- CsYS2 in P6_3/mmc: DD-r2SCANH calculated energy band gap 3.8 eV
- W2MoSi in P4_2/mmc: LDA+SOC DOS near E_F (about ±0.2 eV) 0.459 states/eV per atom
- AgCd2AlO4 in I-42m: PBEsol+SOC DOS near E_F (about ±0.4 eV) 0.223 states/eV per atom
- Sc4InGaN2 in P-6m2: DFT (PBEsol) elastic modulus C33 218.2 GPa, elastic modulus C44 70.13 GPa, isotropic Poisson ratio (VRH) 0.223, v_L (polycrystal) 6.501 km s⁻¹, speed of sound (shear waves, polycrystal) 3.884 km s⁻¹, Debye temperature Θ_D from the average sound velocity 507.2 K